First-principles data

formula; case; theory; remark; result
monoclinic ZrO2(-111) hydroxylated to 4.5 bridged OH groups/nm²; "surface Zr atom (bonded to 6 O, and to O of the adsorbate; 1.6 Å below the adsorbate-free surface's top heavy atom; one of 2 alike) beside intact adsorbed HCOOH, θ = 0.75 nm⁻²"; r2SCAN ΔSCF on r2SCAN+rVV10 geometries; "its lab check passed, but had no case like this; at best metastable, as a reacted form is lower; a bond of the surface opens; less sure for a transition metal in a compound"; "Zr 3d5/2 core-level shift with respect to the substrate line 0.21 eV; Zr 3d5/2 XPS shift due to initial-state effects, measured from the substrate's own peak 0.11 eV; ΔBE_final(Zr 3d5/2) vs. substrate peak 0.10 eV"
gas-phase reaction WF6(NH3) → WF6 + NH3; -; a collision-limit estimate on ωB97M-V//PBE0-D3(BJ); not checked against measurements; "log10 k∞ (s⁻¹), upper bound, 200 °C 12.0; log10 k∞ (s⁻¹), upper bound, 300 °C 12.9"